* gaseous InMe(SH), name: methyl(sulfanyl)indium: binary-encounter-Bethe (BEB) theory on G0W0 levels//ωB97X-D3(BJ) (remark: not checked against measurements) 8 eV total electron ionisation (EI) cross-section 0.0631 Å², 10 eV total electron ionisation (EI) cross-section 0.538 Å², 12 eV total electron ionisation (EI) cross-section 1.54 Å², 15 eV total electron ionisation (EI) cross-section 3.29 Å², 20 eV total electron ionisation (EI) cross-section 6.13 Å², 30 eV total electron ionisation (EI) cross-section 9.66 Å²
* gaseous Nb(OMe)2, name: dimethoxoniobium: binary-encounter-Bethe (BEB) theory on G0W0 levels//ωB97X-D3(BJ) (remark: not checked against measurements) 8 eV total electron ionisation (EI) cross-section 0.419 Å², 10 eV total electron ionisation (EI) cross-section 1.29 Å², 12 eV total electron ionisation (EI) cross-section 2.40 Å², 15 eV total electron ionisation (EI) cross-section 4.22 Å², 20 eV total electron ionisation (EI) cross-section 7.54 Å², 30 eV total electron ionisation (EI) cross-section 12.0 Å²
* gaseous AlH(NH2), name: amidohydridoaluminium: binary-encounter-Bethe (BEB) theory on G0W0 levels//ωB97X-D3(BJ) (remark: not checked against measurements) 8 eV total electron ionisation (EI) cross-section 0.00129 Å², 10 eV total electron ionisation (EI) cross-section 0.388 Å², 12 eV total electron ionisation (EI) cross-section 0.966 Å², 15 eV total electron ionisation (EI) cross-section 2.01 Å², 20 eV total electron ionisation (EI) cross-section 3.65 Å², 30 eV total electron ionisation (EI) cross-section 5.57 Å²
* gaseous Si(NiPr2), name: (diisopropylamido)silicon: binary-encounter-Bethe (BEB) theory on G0W0 levels//ωB97X-D3(BJ) (remark: not checked against measurements) 8 eV total electron ionisation (EI) cross-section 0.467 Å², 10 eV total electron ionisation (EI) cross-section 1.15 Å², 12 eV total electron ionisation (EI) cross-section 2.14 Å², 15 eV total electron ionisation (EI) cross-section 4.59 Å², 20 eV total electron ionisation (EI) cross-section 9.97 Å², 30 eV total electron ionisation (EI) cross-section 17.4 Å²
* gaseous TeMe(OtBu), name: (tert-butoxo)(methyl)tellurium: binary-encounter-Bethe (BEB) theory on Hartree-Fock orbitals with an ωB97M-V threshold (remark: not checked against measurements) 8 eV total electron ionisation (EI) cross-section 0.0734 Å², 10 eV total electron ionisation (EI) cross-section 0.795 Å², 12 eV total electron ionisation (EI) cross-section 1.59 Å², 15 eV total electron ionisation (EI) cross-section 3.32 Å², 20 eV total electron ionisation (EI) cross-section 7.52 Å², 30 eV total electron ionisation (EI) cross-section 13.7 Å²
* gaseous MoO(NH2), name: amidooxomolybdenum: binary-encounter-Bethe (BEB) theory on G0W0 levels//ωB97X-D3(BJ) (remark: not checked against measurements) 8 eV total electron ionisation (EI) cross-section 0.0250 Å², 10 eV total electron ionisation (EI) cross-section 0.427 Å², 12 eV total electron ionisation (EI) cross-section 1.06 Å², 15 eV total electron ionisation (EI) cross-section 2.41 Å², 20 eV total electron ionisation (EI) cross-section 4.57 Å², 30 eV total electron ionisation (EI) cross-section 7.33 Å²
* gaseous HfCl2(OtBu), name: (tert-butoxo)dichlorohafnium: binary-encounter-Bethe (BEB) theory on G0W0 levels//ωB97X-D3(BJ) (remark: not checked against measurements) 8 eV total electron ionisation (EI) cross-section 0.129 Å², 10 eV total electron ionisation (EI) cross-section 0.466 Å², 12 eV total electron ionisation (EI) cross-section 0.930 Å², 15 eV total electron ionisation (EI) cross-section 3.75 Å², 20 eV total electron ionisation (EI) cross-section 9.42 Å², 30 eV total electron ionisation (EI) cross-section 17.1 Å²
* gaseous La(SiMe3)Cl2, name: dichloro(trimethylsilyl)lanthanum: binary-encounter-Bethe (BEB) theory on G0W0 levels//ωB97X-D3(BJ) (remark: not checked against measurements) 8 eV total electron ionisation (EI) cross-section 0.0696 Å², 10 eV total electron ionisation (EI) cross-section 0.739 Å², 12 eV total electron ionisation (EI) cross-section 2.01 Å², 15 eV total electron ionisation (EI) cross-section 5.70 Å², 20 eV total electron ionisation (EI) cross-section 12.0 Å², 30 eV total electron ionisation (EI) cross-section 20.0 Å²
* gaseous Si(OMe), name: methoxosilicon: binary-encounter-Bethe (BEB) theory on G0W0 levels//ωB97X-D3(BJ) (remark: not checked against measurements) 8 eV total electron ionisation (EI) cross-section 0.285 Å², 10 eV total electron ionisation (EI) cross-section 0.754 Å², 12 eV total electron ionisation (EI) cross-section 1.22 Å², 15 eV total electron ionisation (EI) cross-section 2.26 Å², 20 eV total electron ionisation (EI) cross-section 4.03 Å², 30 eV total electron ionisation (EI) cross-section 6.46 Å²
* gaseous ZnMe(OPh), name: methyl(phenoxo)zinc: binary-encounter-Bethe (BEB) theory on G0W0 levels//ωB97X-D3(BJ) (remark: not checked against measurements) 8 eV total electron ionisation (EI) cross-section 0.0103 Å², 10 eV total electron ionisation (EI) cross-section 0.576 Å², 12 eV total electron ionisation (EI) cross-section 1.53 Å², 15 eV total electron ionisation (EI) cross-section 3.77 Å², 20 eV total electron ionisation (EI) cross-section 8.15 Å², 30 eV total electron ionisation (EI) cross-section 14.6 Å²
* gaseous LaCl2, name: lanthanum dichloride: binary-encounter-Bethe (BEB) theory on G0W0 levels//ωB97X-D3(BJ) (remark: not checked against measurements) 8 eV total electron ionisation (EI) cross-section 0.732 Å², 10 eV total electron ionisation (EI) cross-section 1.37 Å², 12 eV total electron ionisation (EI) cross-section 2.23 Å², 15 eV total electron ionisation (EI) cross-section 4.77 Å², 20 eV total electron ionisation (EI) cross-section 7.91 Å², 30 eV total electron ionisation (EI) cross-section 11.4 Å²
* gaseous SnMe, name: methyltin: binary-encounter-Bethe (BEB) theory on G0W0 levels//ωB97X-D3(BJ) (remark: not checked against measurements) 8 eV total electron ionisation (EI) cross-section 0.439 Å², 10 eV total electron ionisation (EI) cross-section 1.28 Å², 12 eV total electron ionisation (EI) cross-section 2.19 Å², 15 eV total electron ionisation (EI) cross-section 3.43 Å², 20 eV total electron ionisation (EI) cross-section 5.49 Å², 30 eV total electron ionisation (EI) cross-section 7.69 Å²
* gaseous NbBr4, name: niobium tetrabromide: binary-encounter-Bethe (BEB) theory on G0W0 levels//ωB97X-D3(BJ) (remark: not checked against measurements) 8 eV total electron ionisation (EI) cross-section 0.0157 Å², 10 eV total electron ionisation (EI) cross-section 0.217 Å², 12 eV total electron ionisation (EI) cross-section 0.993 Å², 15 eV total electron ionisation (EI) cross-section 4.93 Å², 20 eV total electron ionisation (EI) cross-section 10.6 Å², 30 eV total electron ionisation (EI) cross-section 17.2 Å²
* gaseous CuCp(thf), name: (cyclopentadienyl)(tetrahydrofuran)copper: binary-encounter-Bethe (BEB) theory on G0W0 levels//ωB97X-D3(BJ) (remark: not checked against measurements) 8 eV total electron ionisation (EI) cross-section 0.342 Å², 10 eV total electron ionisation (EI) cross-section 1.17 Å², 12 eV total electron ionisation (EI) cross-section 2.14 Å², 15 eV total electron ionisation (EI) cross-section 4.97 Å², 20 eV total electron ionisation (EI) cross-section 10.6 Å², 30 eV total electron ionisation (EI) cross-section 19.3 Å²
* gaseous AlH(NEtMe2), name: (ethyldimethylamine)hydridoaluminium: binary-encounter-Bethe (BEB) theory on G0W0 levels//ωB97X-D3(BJ) (remark: not checked against measurements) 8 eV total electron ionisation (EI) cross-section 0.936 Å², 10 eV total electron ionisation (EI) cross-section 2.12 Å², 12 eV total electron ionisation (EI) cross-section 3.29 Å², 15 eV total electron ionisation (EI) cross-section 5.29 Å², 20 eV total electron ionisation (EI) cross-section 9.27 Å², 30 eV total electron ionisation (EI) cross-section 14.7 Å²
* gaseous W(CO)2(PH3), name: dicarbonyl(phosphine)tungsten: binary-encounter-Bethe (BEB) theory on G0W0 levels//ωB97X-D3(BJ) (remark: not checked against measurements) 8 eV total electron ionisation (EI) cross-section 0.522 Å², 10 eV total electron ionisation (EI) cross-section 1.96 Å², 12 eV total electron ionisation (EI) cross-section 3.25 Å², 15 eV total electron ionisation (EI) cross-section 5.48 Å², 20 eV total electron ionisation (EI) cross-section 9.66 Å², 30 eV total electron ionisation (EI) cross-section 15.0 Å²